Simulation summary

crystal & space group & system & method & remark & result \\
\hline
C14 ZrOs$_2$ & - & at 4.5 GPa & LDA (VWN) & - & N(E) within ~0.4 eV of E$_F$ 0.904 states/eV per atom \\
Ni1 Pd3 Si8 & #47 & on the lattice of Co3NiSi8 & r²SCAN & doubtful: the average over energy may be far from the value at the Fermi level itself, and can even change the other way & N(E) within ~0.4 eV of E$_F$ 0.235 states/eV per atom \\
Ag5 In3 Sb4 & #25 & +5.4% shear strain between [001] and [010] & PBEsol & doubtful & N(E) within ~0.4 eV of E$_F$ 0.375 states/eV per atom \\
Fe4 Ga1 S8 & #216 & - & PBE & not the ground state & N(E) within ~0.4 eV of E$_F$ 0.593 states/eV per atom; spin polarization near E$_F$ -4.04 %; largest single-site spin moment (m$_{max}$) 1.669 Bohr magnetons \\